Simulation summary

Q: What does r2SCAN on HSE06 geometries give for Vac_{Zn}–In_{Zn} in ZnO (charge 0, spin 1/2, about C1 symmetry, nucleus: O with 3 Zn at 2.00 to 2.01 Å, with the most spin) (remark: in a test radical the isotropic part was over 25% off the all-electron value)?
A: The a_iso(¹⁷O) is -67.9 MHz and the A_dip(¹⁷O) (A∥ = A_iso + 2A_dip) is -81.9 MHz.

Q: What does DFT-HSE06 give for Ti on Hf's site in monoclinic HfO2 (P21/c) (charge -2, spin 1, about C1 symmetry, nucleus: O with 3 Hf at 2.09 to 2.21 Å and 1 Ti at 2.26 Å, 2.26 Å from the atom with the most spin)?
A: The a_iso(¹⁷O) is 1.31 MHz, the A_dip(¹⁷O) (A∥ = A_iso + 2A_dip) is -1.23 MHz, the ¹⁷O quadrupole coupling constant is 0.38 MHz, the EFG asymmetry parameter η is 0.33, the atomic spin population (Voronoi partitioning) is 0.039 electrons and the p-orbital spin population in the atom's PAW sphere is 0.003 electrons.